Computed values

- Hf4AuZnC2(11-20) [P-6m2], 4.9 Å thick layer: PBEsol surface energy 2.3 J/m2
- Mg2HgS3(010) [Fdd2], 18.2 Å thick layer: PET-OMat-S (machine-learned potential) surface energy 0.4 J/m2
- Pt5PdGe2Si(010) [Amm2], 22.8 Å thick layer: HSE06 (remark: doubtful: it includes the strain energy of another functional's geometry) surface energy 1.5 J/m2
- Heusler HoCu2In(110), 4.6 Å thick layer: PBEsol surface energy 1.1 J/m2